Calculated properties

When Co3ZnGa3 (I4mm) is calculated with r2SCAN, the formation enthalpy is -0.11 eV per atom.
When ZnCo3Fe7GeO16 (P1) is calculated with r2SCAN+U, the elastic shear modulus is 72 GPa and the Young's modulus is 191 GPa.
When CsBaBi (Pnma) is calculated with r2SCAN+rVV10, the bulk modulus K is 17 GPa.
We ran r2SCAN on Zr3MoN5 (C2/m) and found that its crystal density is 6.78 g/cc, its energy relative to the most stable decomposition products is 52 meV atom⁻¹, its E_coh is 6.66 eV per atom and its Fermi-level density of states is 0.15 per eV per atom.